First-principles data

We ran r2SCAN on CsCuZrSe3 [Cmcm, orthorhombic] and found that its lowest formation energy of an AB + BA antisite defect pair is 1.98 eV. When Pd13Al2 [C2/m] (elements: metals) is calculated with PBEsol, the lowest formation energy of an AB + BA antisite defect pair is -0.02 eV. We ran r2SCAN on Fe5Co2 [R-3m] and found that its lowest formation energy of an AB + BA antisite defect pair is 0.02 eV. When Fe8Co2Ge [C2/m, monoclinic] (elements: metals) is calculated with r2SCAN, the lowest formation energy of an AB + BA antisite defect pair is -0.03 eV. When Fe3Al13 [R3c, rhombohedral] is calculated with r2SCAN, the lowest formation energy of an AB + BA antisite defect pair is 0.99 eV. When Fe8Ir [R-3, rhombohedral] (elements: metals) is calculated with r2SCAN, the lowest formation energy of an AB + BA antisite defect pair is 0.03 eV. We ran r2SCAN on Nd2GaTe [Cmcm, orthorhombic] and found that its lowest formation energy of an AB + BA antisite defect pair is 0.56 eV. When Ni25Si9 [P-3, trigonal] is calculated with r2SCAN, the lowest formation energy of an AB + BA antisite defect pair is 1.48 eV. We ran r2SCAN on Sc2CuAl3 [P63/mmc] (elements: metals) and found that its lowest formation energy of an AB + BA antisite defect pair is 0.20 eV. We ran r2SCAN on CuHg2InSe4 [I-42m, tetragonal] (elements: metals) and found that its lowest formation energy of an AB + BA antisite defect pair is 0.12 eV. When Fe2Co3Al [Cmmm, orthorhombic] is calculated with r2SCAN, the lowest formation energy of an AB + BA antisite defect pair is -0.14 eV. When Sr2SnSe4 [Ama2] is calculated with r2SCAN, the lowest formation energy of an AB + BA antisite defect pair is 2.04 eV. We ran r2SCAN on half-Heusler ZrIrSb and found that its lowest formation energy of an AB + BA antisite defect pair is 4.34 eV. We ran r2SCAN on Cu2HgSnTe3Se [Cm, monoclinic] and found that its lowest formation energy of an AB + BA antisite defect pair is 0.15 eV. When Y3Ru [Pnma] is calculated with r2SCAN (remark: another defect is cheaper), the lowest formation energy of an AB + BA antisite defect pair is 4.28 eV. When Ti2MoAu [P4/mmm, tetragonal] is calculated with r2SCAN, the lowest formation energy of an AB + BA antisite defect pair is 1.09 eV.